CaLuCuS3 [Pnma], (101) surface | r2SCAN meta-GGA | surface energy 0.57 J m-2
OsIr2 [Cmcm] | r2SCAN meta-GGA | bulk modulus K 396 GPa
SnSi2O6 [C2] | r2SCAN meta-GGA | cell volume per atom 14.0 Å³ per atom
Mn2GeS4 [I-4] | HSE06 hybrid DFT | computed VBM–CBM gap 2.78 eV
NiPt [P4/mmm] | r2SCAN meta-GGA | cell volume per atom 13.1 Å³ per atom
ordered Ge0.25Si0.75 [P-3m1] | HSE06 hybrid DFT | computed smallest valence-to-conduction band separation at the same k-point 1.17 eV | computed E_gap with SO coupling 0.66 eV
HfZr3Sn4O12 [P1] | HSEsol | cell volume per atom 13.3 Å³ per atom
CsNbTeO6 [P312] | r2SCAN meta-GGA | total magnetic moment per atom 0.00 μB per atom
ordered In0.5Ga0.5As [F-43m] | r2SCAN+rVV10 | total magnetic moment per atom 0.00 μB per atom
Co9Ti3Si16B2O50 [P-1] | r2SCAN+U+rVV10 | cell volume per atom 11.4 Å³ per atom
ordered Rb0.5Li0.5O [Pnma] | r2SCAN meta-GGA | density 3.65 g/cm³ | energy relative to competing phases 23 meV/atom | cohesive energy per atom 3.36 eV atom⁻¹
TlSr2AlO5 [Ima2] | HSE06 hybrid DFT | total magnetic moment per atom 0.00 μB per atom
W2As3S4 [P312], hydrogen interstitial (H(i)) | the study of a defect (r2SCAN+rVV10, against HSE06's band edges) | defect formation energy (DFE) with EF at the center of the band gap, under defect-favoring growth conditions 1.75 eV
Cu2SiSe3 [Imm2] | r2SCAN meta-GGA | formation enthalpy -0.35 eV atom⁻¹
RuRhGe3 [P-4c2] | r2SCAN meta-GGA | density 9.02 g/cm³ | energy relative to competing phases 113 meV/atom | cohesive energy per atom 4.96 eV atom⁻¹ | density of states at the Fermi energy 0.62 per eV per atom
(CH4)(S8) [P4/n] | r2SCAN+rVV10 for the defects, against the other code's G0W0 band edges | p-type doping limit above the G0W0 VBM 0.59 eV